DFT results

[rev-vdW-DF2 with HSE06 band edges] MgAl2O4 spinel in Fd-3m, Zr at the Al position, μi = μi(pure element) for every species (remark: not checked against measurements): formation energy with Fermi level in mid gap = 0.53 eV, most stable charge with Fermi level in mid gap = 1 e
[r²SCAN] amorphous In-Ga oxide (In:Ga = 1:2), In atom (with a share of the trapped electrons; neighbours O at 2.19, 2.20, 2.23, 2.27 and 2.29 Å; nearest metal In at 2.83 Å; 2.08 Å from the defect) at an O vacancy holding one H (charge -1; as H on metal; the missing O was bonded to 2 In and 2 Ga; nearest metals In at 1.8 Å, Ga at 2.0 Å, In at 2.1 Å, Ga at 2.5 Å and Ga at 3.7 Å) (remark: not checked against measurements; a learned potential made the glass; metals trap two of the electrons, and in HSE06 such forms are almost never as stable as charge +1; without the cell's charged background, about 0.2 eV higher per unit of positive charge; with the core hole its sign may differ): initial-state In 1s binding-energy shift (relative to its element's mean in the defect-free film) = -0.10 eV, initial-state In 1s binding-energy shift (relative to the same atom without the defect) = 0.17 eV
[RPBE on rescaled r2SCAN geometries] cubic Cu in Fm-3m, freestanding (100) thin film (t = 1.07 nm), 6 atomic layers thick, top surface covered by an ordered nitrogen overlayer at 7.8 atoms nm⁻², T = 300 K, current ∥ [011] (remark: not checked against measurements): ballistic conductance per width (Fermi level shifted by -0.2 eV) = 9.11 G₀/nm, ballistic conductance per width (Fermi level shifted by -0.1 eV) = 9.01 G₀/nm, ballistic conductance per width (Fermi level shifted by +0.1 eV) = 9.90 G₀/nm, ballistic conductance per width (Fermi level shifted by +0.2 eV) = 10.6 G₀/nm
[HSE06 on r2SCAN geometries] amorphous In-Ga-Zn-O (In:Ga:Zn = 3:1:1), Zn atom (bonded to 4 O; 2.78 Å from the defect) at an O vacancy holding one H (charge +1; as H on metal; the missing O was bonded to 3 In; nearest metals In at 2.0 Å, In at 2.1 Å, In at 2.3 Å, Zn at 2.8 Å and Ga at 3.3 Å) (remark: such values missed their lab check; a learned potential made the glass; includes a lasting rearrangement of the glass): quadrupole coupling C_Q of ⁶⁷Zn = 20.6 MHz
[r2SCAN ΔSCF on r2SCAN+rVV10 geometries] bare 4H-SiC(11-20), C atom (in C2H5O; bonded to 2 H, O and C) of reacted EtOH (split into C2H5O (on Si) and H (on C)), coverage 0.93 per nm² (remark: not checked against measurements; other products may be lower): core-level C 1s binding-energy shift (relative to C bonded to 2 H, O and C in gaseous EtOH) = -1.23 eV, initial-state part of the C 1s shift (relative to C bonded to 2 H, O and C in gaseous EtOH) = 0.58 eV, final-state (screening) part of the C 1s shift (relative to C bonded to 2 H, O and C in gaseous EtOH) = -1.81 eV
[LDA on r2SCAN+rVV10 geometries] shorted capacitor of wurtzite Al0.67Sc0.33N (0001) on Ti-ended TiN(111) and under W(110), 8 cation planes thick, ordered alloy with zigzag chains of the rarer cation, rock-salt TiN and bcc W strained to fit the film, abrupt single-domain model (remark: not checked against measurements; the bottom electrode is strained by up to 5.6%): difference between the polarities in the two interfaces' mean electron barrier (polarized up minus down) = -0.28 eV, energy difference between the polarities (polarized up minus down) = -1.10 J/m²
[rev-vdW-DF2] CH3CH(CH3)OH on the TMM-covered Ru(0001) surface (2.9 TMM nm⁻²), 1.02 nm² cell, tmm: trimethylenemethane: net Bader charge on the adsorbate = -0.01 e, work function change on adsorption = -0.37 eV, highest harmonic wavenumber of the adsorbate = 3648 cm-1
[optB88-vdW//rev-vdW-DF2] bond-breaking step BH3* → BH2* + H* on fluorine-precovered rhodium (111), 11.9 F nm⁻², 1.01 nm² of surface per periodic cell (remark: the same calculation in rev-vdW-DF2 missed its lab check on clean surfaces' barriers; any barrier to entering the layer is left out): energy of the transition state relative to the gas-phase reactant = -0.52 eV
[r²SCAN] excess oxygen atom in a-TaB2, in one cell, at the highest saddle of the easiest endless path, with nearby atoms Ta 1.98, Ta 2.00, Ta 2.04, B 2.07, B 2.10 Å away, without zero-point energy (remark: not checked against measurements; a saddle's energy may be too low, if the glass itself settled; a most stable site has a host atom moved to another place, and a lower one may have been missed; for H in metallic glasses such barriers are mostly above the measured ones; a learned potential made the glass): activation energy of diffusion = 2.78 eV
[optB88-vdW//rev-vdW-DF2] COOH* → CO2* + H* on Al/Cu-terminated η2-CuAl(001) (axes b < c < a) (remark: the same calculation in rev-vdW-DF2 missed its lab check): activation barrier from the adsorbed reactant = 0.99 eV
[r2SCAN + one-dimensional multiphonon theory with HSE06 coupling] zinc blende InP, In self-interstitial, spin-polarized, total moment 0 μB at charge state +3 and 1 μB at charge state +2 (remark: other routes probably dominate; depends on where the coupling is taken; such values missed their lab check badly, and real capture can be far faster): direct multiphonon capture cross-section at 300 K (hole capture at charge +2) = 2.5e-21 cm²
[RPBE on rescaled r2SCAN geometries] cubic TaN in Fm-3m, freestanding (110) thin film (t = 0.78 nm), 5-layer slab at 300 K, current in the [1-10] direction (remark: not checked against measurements): ballistic conductance per width (Fermi level shifted by -0.2 eV) = 7.59 G₀/nm, ballistic conductance per width (Fermi level shifted by -0.1 eV) = 7.55 G₀/nm, ballistic conductance per width (Fermi level shifted by +0.1 eV) = 6.77 G₀/nm, ballistic conductance per width (Fermi level shifted by +0.2 eV) = 6.86 G₀/nm
[DD-r2SCAN] zinc-blende ZnSe in F-43m, vacancy of Se, net spin 0 μB at charge +2 and 1 μB at charge +1 (remark: one charge is never the lowest (negative U); one vibration describes it poorly; such values missed their lab check): Huang Rhys factor (charge +2, from the geometry of charge +1) = 97, effective phonon energy (charge +2, along the +2/+1 configuration coordinate) = 11 meV, effective phonon energy (charge +1, along the +2/+1 configuration coordinate) = 11 meV, emission width at 0 K (hole capture at charge +1) = 0.28 eV
[HISS + transition-state theory with a kT/h prefactor] near-interfacial oxygen vacancy in the Al2SiO5/GaN(0001) system, 2.4 Å into the amorphous Al2SiO5 from interface 1, the Ga face, (0001), of GaN against Al2SiO5, total charge 0, reaction: Si-Si + H2 → Si-H + H-Si (remark: one path at one site in one model; not checked against measurements): log10 of the zero-point-corrected reverse rate per second (at 125 °C) = -23.6, log10 of the zero-point-corrected reverse rate per second (at 400 °C) = -8.4
[GGA-PBEsol] GaN in F-43m, in tension along [111], other stresses relaxed (remark: the same calculation in r2SCAN missed its lab check): ideal tensile strength (first peak of the true stress) = 33.6 GPa
[r2SCAN with half a core hole] amorphous In-Zn oxide (In:Zn = 1:2), O atom (of a hydroxyl; neighbours In at 2.17 Å (which has 5 O), In at 2.33 Å (6 O), In at 2.34 Å (5 O); H at 0.970 Å; 0.97 Å from the defect) at interstitial H (charge +1; as a hydroxyl; nearest metals In at 2.5 Å, In at 2.5 Å, In at 2.6 Å, In at 2.7 Å and In at 3.5 Å), 1 eV broadening, energy scale calibrated to ZnO's measured peak (remark: not checked against measurements; a learned potential made the glass; includes a lasting rearrangement of the glass): peak cross-section of the O K-edge absorption (1st of 3 peaks) = 1.00 Mb, peak cross-section of the O K-edge absorption (2nd of 3 peaks) = 1.05 Mb, peak cross-section of the O K-edge absorption (3rd of 3 peaks) = 0.44 Mb
[HSE] wurtzite BeO in P63mc, K at the Be position, μi = μi(pure element) for every species (remark: not checked against measurements): formation energy with Fermi level in mid gap = 7.50 eV, most stable charge with Fermi level in mid gap = -1 e, formation energy with Fermi level at valence band top (charge +1) = 9.72 eV, formation energy with Fermi level at valence band top (charge 0) = 10.66 eV, formation energy with Fermi level at valence band top (charge -1) = 12.28 eV
[HSE] interstitial O near the SiO2/GaN interfaces on both polar faces, 0.2 Å into the GaN from interface 1, the Ga face, (0001), of GaN against SiO2, bonded to 4 Ga at charge +2, bonded to 3 Ga at charge -2 (remark: one site in one model; the defect moves or rebonds away from this site; its depth differs with its charge): net spin moment (charge state +2) = 2 μB, length of the O atom's shortest bond, to Ga (charge state +2) = 1.930 Å, intrinsic atomic orbital (IAO) charge of the O atom (charge state +2) = -0.70 e, largest Hirshfeld spin of one atom, on N (charge state +2) = 0.78 μB
[transition-state theory on PBEsol] isolated manganese adatom on the (0001) surface of titanium subjected to 3% tensile biaxial strain (remark: not checked against measurements; functionals disagree on its spin; the prefactor is assumed, and may be tenfold off): rate per path of exchange with a surface atom (25 °C) = 5e+06 s⁻¹, rate per path of exchange with a surface atom (100 °C) = 6.9e+07 s⁻¹, rate per path of exchange with a surface atom (250 °C) = 1.4e+09 s⁻¹, rate per path of exchange with a surface atom (400 °C) = 7.3e+09 s⁻¹
[optB88-vdW//rev-vdW-DF2] decomposition of adsorbed Hf(HCl)(NH2)Cl to adsorbed Hf(NH2)Cl and adsorbed HCl on Hf/N-terminated HfN(100) (remark: the same calculation in rev-vdW-DF2 missed its lab check; freeing the products takes more than this barrier; a reactant or product has no intact minimum; further bonds break past the saddle): activation barrier from the adsorbed reactant = 0.15 eV
[r2SCAN+rVV10 on r2SCAN geometries] pristine amorphous InGaZnO4 surface, one impact of a neutral 25 eV Ar atom, θi = 0°, aim point 0.1 Å off the centre of the largest gap between the top atoms, impact parameters 1.13 Å to O (1.8 Å below the top) and 1.83 Å to Zn (2.4 Å below the top), T = 0 K, at the instant of maximum force on the projectile (remark: not checked against measurements; one trajectory, not a mean; a learned potential made the glass): potential energy (relative to the slab at rest and the projectile far away) = 13.41 eV
[r²SCAN] zinc blende GaP, Mg at the Ga position paired with O at the P position, charge -2, Cs symmetry, local vibrational mode: the 3rd highest of 4, mostly of atoms other than the defect's O and Mg, in a phonon gap (remark: its lab check passed, but had no case like this; less sure, as it changed much with one k-point): isotope shift of the harmonic wavenumber (²⁶Mg in place of ²⁴Mg at the defect's Mg) = -1.0 cm-1
[HSE] o-HfO2 in Pca21, F at the O position paired with Sr at the Hf position, charge 0, spin 1/2, on the O site with 3 Hf at a mean 2.10 Å, about C1 symmetry, nucleus: Hf with 7 O at 2.01 to 2.33 Å, 2.08 Å from the atom with the most spin (remark: this charge is never the stable one; the electron may be partly the host's own; the isotropic part lacks core polarization): principal ¹⁷⁷Hf hyperfine value (smallest in size) = -23.2 MHz, principal ¹⁷⁷Hf hyperfine value (middle in size) = -23.8 MHz, principal ¹⁷⁷Hf hyperfine value (largest in size) = -26.4 MHz
[r2SCAN with half a core hole] amorphous Ga-Zn-O with Ga:Zn = 2:1, O atom (neighbours Ga at 1.84 Å (which has 4 O), Ga at 1.87 Å (4 O), Zn at 2.06 Å (2 O); 3.32 Å from the defect) at an O vacancy (charge 0; the missing O was bonded to 2 Ga and 2 Zn; nearest metals Zn at 1.6 Å, Zn at 1.6 Å, Ga at 1.9 Å, Ga at 2.5 Å and Ga at 3.5 Å) (remark: such values missed their lab check; a learned potential made the glass): shift of the onset of the O K-edge absorption (relative to the same atom without the defect) = -0.61 eV, shift of the centroid of the O K-edge absorption (relative to the same atom without the defect) = -0.16 eV
[PBEsol on r2SCAN+rVV10 geometries] isolated slab with 6 metal-atom layers built from bulk P42/nmc ZrO2 in the (110) orientation, O exchanged for NH on both surfaces at 1 per 26 Å² each, indexed to lattice parameters 3.6, 3.6 and 5.2 Å (remark: not checked against measurements; the bare film is only metastable; it may have no barrier to the lower form; only metastable): energy change from the bare film (per O replaced by NH, taking up NH3 and giving off H2O, negative if favorable) = 0.924 eV
[PBEsol ΔSCF on HSE06 geometries] amorphous SiO2 capped with amorphous ZrO2, O atom (bonded to 2 Si at 1.70 to 1.73 Å and 1 Zr at 2.31 Å; 3.8 Å from the defect's centre; 0.2 Å into the amorphous ZrO2 from the interface) at an O vacancy (charge +2; 3.1 Å into the amorphous SiO2 from the interface) in a stack (remark: atoms' shifts narrowly missed their lab check; one small model of the interface): core-level O 1s binding-energy shift (relative to the same atom without the defect) = 1.66 eV, initial-state part of the O 1s shift (relative to the same atom without the defect) = 1.25 eV, final-state (screening) part of the O 1s shift (relative to the same atom without the defect) = 0.41 eV
[HSE06 on r2SCAN geometries] substitutionally In-doped MgZnO2 (Pmc21, 12.5% of Zn sites, 2.6×10²¹ cm⁻³), ordered-alloy model without spin-orbit coupling, periodic arrangement of neutral dopant atoms, undoped bulk r2SCAN cell dimensions (remark: this method missed its lab check; the Fermi level is uncertain): Fermi level above the valence band edge = 4.800 eV, rise of the absorption edge = 0.984 eV
[transition-state theory on HSE06-D3(BJ)//r2SCAN+rVV10] clean Si(111)-2x2, adatom model, reaction Al(CH3)3(g) → Al(CH3)2* + CH3* (dissociative adsorption; Al(CH3)2 goes to the Si rest atom and CH3 to the Si adatom) at an adatom and the nearest rest atom (bare Si and bare Si), cell cross-section 1.54 nm² parallel to the surface (remark: r2SCAN+rVV10 missed its lab check on barriers): log10 of the rate constant of crossing the barrier in s⁻¹ (from the adsorbed state, 400 °C) = 11.3, log10 of the rate constant of crossing the barrier in s⁻¹ (from the adsorbed state, 600 °C) = 11.6, log10 of the rate constant of crossing the barrier in s⁻¹ (from the adsorbed state, 800 °C) = 11.8, log10 of the rate constant of crossing the barrier in s⁻¹ (from the adsorbed state, 1000 °C) = 11.9
[r²SCAN] Hf substituted at the Zr position in non-crystalline Zr41Si11N48, averaged over the different sites (remark: not checked against measurements; a learned potential made the glass): substitution energy (against bulk Hf and bulk Zr) = -0.12 eV
[r²SCAN] amorphous In-Ga-Zn-O (In:Ga:Zn = 2:1:1), O atom (bonded to 2 In and 1 Ga; 3.33 Å from the defect) at an O vacancy holding one H (charge -1; as H on metal; the missing O was bonded to 1 In, 1 Ga and 1 Zn; nearest metals Ga at 1.5 Å, In at 1.8 Å, Zn at 2.1 Å, In at 3.6 Å and In at 3.6 Å) (remark: not checked against measurements; a learned potential made the glass; it may ionize in a larger cell; metals trap two of the electrons, and in HSE06 such forms are almost never as stable as charge +1; without the cell's charged background, about 0.2 eV higher per unit of positive charge; with the core hole its sign may differ): initial-state O 1s binding-energy shift (relative to its element's mean in the defect-free film) = -0.46 eV, initial-state O 1s binding-energy shift (relative to the same atom without the defect) = -0.22 eV
[r²SCAN] A-type La2O3, Sr at the La position paired with a H interstitial defect, charge 0, atom: O with 3 La at 2.34 to 2.42 Å and 1 Sr at 2.44 Å, 2.4 Å from the defect: Bader charge of O (ground state) = -1.38 e, change in the Bader charge of O (from the perfect crystal) = -0.02 e
[GGA-PBEsol] a single S adatom on bare wurtzite ZnO(10-10) (remark: the same calculation in r2SCAN+rVV10 missed its lab check on barriers; assumes that the spin changes freely along the path): hopping diffusion barrier in the easiest direction = 1.363 eV, hopping diffusion barrier in the second easiest direction = 1.363 eV